Simulation summary

Within ωB97M-V//ωB97X-D3(BJ), the gas-phase dissociation Ca(OH)2⁻ → Ca(OH) + OH⁻ (remark: not checked against measurements) is found to have a dissociation energy at 0 K of 3.18 eV.

the gas-phase reaction LaOCl⁻ → LaCl⁻ + O was studied in ωB97M-V//ωB97X-D3(BJ) (remark: not checked against measurements), where its dissociation energy at 0 K equals 7.59 eV.

the gas-phase unimolecular decomposition of the AsFCl cation to AsCl + F⁺ was studied in ωB97M-V//ωB97X-D3(BJ) (remark: not checked against measurements), where its dissociation energy at 0 K equals 13.03 eV.

the gas-phase dissociation BCl(OtBu)⁺ → B(OtBu) + Cl⁺ was studied in ωB97M-V//ωB97X-D3(BJ) (remark: not checked against measurements), where its dissociation energy at 0 K equals 10.06 eV.